Calculated properties

Within r2SCAN, PaLa₃Sr₂N₆ [C2/m, No. 12] is found to have a hole effective mass m_h* at 2° to the [101] axis of 0.95 m_0, a hole effective mass along the b axis of 1.1 m_0 and an effective mass of holes in the [101̄] direction of 1.5 m_0.
Hg₃Ac₂O₆ [C2/m, No. 12] was studied in r2SCAN, where its hole effective mass at 2° from the c axis equals 1.3 m_0, its hole effective mass along the b axis equals 2.1 m_0 and its hole eff. mass (2° from bc-plane normal) equals 12 m_0.
Within r2SCAN, CuLaOTe [P4/nmm, No. 129] is found to have an effective mass of holes in the a–b plane of 0.44 m_0 and a c-axis hole mass m_h,c of 2.4 m_0.
NpIn₂NaCl₆ [C2/m, No. 12] was studied in r2SCAN+rVV10, where its hole effective mass along the b axis equals 22 m_0 and its hole effective mass m_h* at 7° to the [101̄] axis equals 38 m_0.
Within r2SCAN+rVV10, PuBr₂Cl₄ [C2/m, No. 12] is found to have a hole effective mass along the b axis of 1.0 m_0 and an effective mass of holes in the a direction of 18 m_0.
Within r2SCAN+rVV10, ordered Sn₀.₅Ge₀.₅S [Pm, No. 6] is found to have a m_h at 8° to [100] of 0.23 m_0, a hole effective mass along the b axis of 0.44 m_0 and a hole effective mass at 8° from the normal to the ab plane of 0.63 m_0.
InZnSbF₆ [P3, No. 143] was studied in r2SCAN+rVV10, where its effective mass of holes in the a–b plane equals 2.9 m_0 and its c-axis hole mass m_h,c equals 2.7 m_0.
Within r2SCAN+U, CoY₂GeO₆ [P2₁/c, No. 14] is found to have a hole effective mass along the b axis of 3.2 m_0, a hole effective mass at 5° from the normal to the ab plane of 3.2 m_0 and a m_h at 5° to [100] of 4.8 m_0.